PET-OMat-S (machine-learned potential) gives a neutral Ta vacancy (V_Ta) in CrMo2N4Ta in #187 (32-atom cell, chemical potentials of the pure elements) a formation energy of 2.71 eV.
DFT (PBE) gives a film with its surfaces parallel to the (010) planes of GeNiPdSi (roughly 12 angstroms thick, using the ordered phase's crystallographic axes, outermost germanium atoms replaced by tantalum) a density of states within about 0.2 eV of the Fermi level of 0.592 states/eV per atom, a spin polarisation near the Fermi level of 28.14 % and a largest spin moment on one atom of 0.568 μB.
RPBE gives the (001) facet of MnP-type PtSi (5.9 Å slab) (remark: doubtful: it includes the strain energy of another functional's geometry) a surface energy of 1.25 J/m2.
DFT (PBEsol) gives the (001) facet of Hf2N3Nb in #71 (4.7 Å slab) a mean distance to the nearest neighbour of 2.167 Å, a distance between the film's outermost nuclei of 2.993 Å and a shortest distance between two atoms of 2.161 Å.
DFT (PBEsol) predicts that the (100) facet of Cu3Ti-type Cu3Sn (4.3 Å slab) has a density of states within about 0.2 eV of the Fermi level of 0.491 states/eV per atom.
Stillinger-Weber (force field) gives Cd3Se2Te2Zn in #35 a volume of 29.3 Å³/atom.
LAK predicts that a two-dimensional crystal of In2SSb6Se6Te5 has an electron affinity of 4.60 eV.
PBE+D2 predicts that a two-dimensional crystal of 3R-MoSSe in #160 (1L) (remark: doubtful) has an electron affinity of 4.32 eV.
DFT-LDA predicts that the (0001) surface of β-Si3N4 in P63/m (5.8 Å film) has a calculated band gap of 2.30 eV. Experiment gives bulk Si3N4 (amorphous) a band gap of 5.0 eV (stoichiometric).
DFT (PBE) gives Cd substituting for In in In in Im-3m (1 in 32) (remark: doubtful) a density of states within about 0.4 eV of the Fermi level of 0.528 states/eV per atom.
vdW-DF gives Si6Ta2V in #21 a density of states within about 0.2 eV of the Fermi level of 0.394 states/eV per atom.
DFT (PBE) gives the (100) facet of GaIn2Sb3 in #119 (9.2 Å slab) an electron affinity of 4.03 eV.
DFT (r2SCAN) predicts that S substituting for B in alpha-MoB2 in P6/mmm (1 in 16) has a lattice constant a of 3.049 Å and a change in volume per atom of 15.11 %.
PW91 gives the (010) facet of MoW in #65 (13.5 Å slab) (remark: doubtful) a density of states within about 0.2 eV of the Fermi level of 0.715 states/eV per atom.
DFT (PBE) gives Ni replacing Co (Ni_Co) (site 4 of 4) in Co9Ta2Ti in #123 (Ni doping level: 11.1%) a density of states within about 0.4 eV of the Fermi level of 1.012 states/eV per atom.
PET-OMat-S (machine-learned potential) gives Bi replacing Co (Bi_Co) in CoNi2S4 in #70 (1-in-4 replacement) a substitution energy of 2.29 eV.
DFT (PBEsol) gives a film with its surfaces parallel to the (100) planes of Ge2NbSi2W (roughly 12 angstroms thick, using the ordered phase's crystallographic axes, outermost germanium atoms replaced by hafnium) a density of states within about 0.2 eV of the Fermi level of 0.554 states/eV per atom.
PBE+D3(BJ) predicts that a two-dimensional crystal of Pt2S2Se4Ti in #8 (1L) (remark: doubtful) has an electron affinity of 4.90 eV.
PBE+D3(BJ) gives I replacing Te (I_Te) in STeW in #187 (1-in-8 replacement) (remark: doubtful) a mean distance from the doped site to its 3 nearest neighbours of 2.741 Å.
DFT (PBEsol) gives the (11-20) surface of MoP in P-6m2 (8.0 Å film) a mean distance to the nearest neighbour of 2.401 Å, a distance between the film's outermost nuclei of 6.657 Å and a shortest distance between two atoms of 2.370 Å.
SevenNet-l3i5 (machine-learned potential) predicts that P replacing S (P_S) (next to 3 Ta) in MoS2Se2Ta in #156 (1-in-8 replacement) (remark: doubtful: it includes the strain energy of another functional's geometry) has a substitution energy of 1.28 eV.
DFT (PBE) gives the (11-20) facet of InN2Sc in #156 (7.1 Å slab) an electron affinity of 3.27 eV.
DFT-LDA predicts that a neutral Si vacancy (V_Si) (site 2 of 2) in AlO8Si2Ta in #119 (simulation box of 24 atoms) has a net spin moment of the cell of 2 μB and a largest spin moment on one atom of 0.821 μB.
DFT (PBEsol) gives Ga replacing Sn (Ga_Sn) (next to 3 Ge and 1 Si) in GeSiSn in #156 (Ga doping level: 12.5%) a density of states within about 0.4 eV of the Fermi level of 0.120 states/eV per atom.
DFT (PBE) predicts that LiAg4Cl5 in P-1 has a lattice constant a of 3.891 Å, a lattice constant b of 6.791 Å, a lattice constant c of 8.776 Å, a density of 4.818 g/cm³, a mean distance to the nearest neighbour of 2.721 Å and a mean distance from Li to its 6 nearest neighbours of 2.671 Å.
MACE-MPA-0 (machine-learned potential) predicts that AuNiPdPt in #8 has a formation energy of 0.05 eV/atom.
rev-vdW-DF2 gives a two-dimensional crystal of Ge4S2SeTe in #6 (2-layer slab) (remark: doubtful) an ionization energy of 4.67 eV.
MACE-MPA-0 (machine-learned potential) predicts that CdHg4S5 in #119 has a formation energy of -0.24 eV/atom.
DFT (PBE) predicts that AlB2GaN6Sc2 in #8 has a density of 3.846 g/cm³, a mean distance to the nearest neighbour of 1.734 Å, a lattice constant a of 10.60 Å, a lattice constant b of 2.978 Å, a lattice constant c of 8.114 Å and a β of the conventional cell of 99.69 °.
HSE06@PBE gives the (110) surface of KF in Fm-3m (3.8 Å film) an electron affinity of 0.83 eV.
DFT (PBEsol) gives CoMn3Ni2Pt2 in #12 a density of 12.11 g/cm³, a mean distance to the nearest neighbour of 2.585 Å, a lattice constant a of 8.856 Å, a lattice constant b of 5.338 Å, a lattice constant c of 5.259 Å and a β of the conventional cell of 126.2 °.
DFT (r2SCAN) gives the (010) facet of BaSSe in #9 (7.4 Å slab) (remark: doubtful: it includes the strain energy of another functional's geometry) a surface energy of 0.63 J/m2.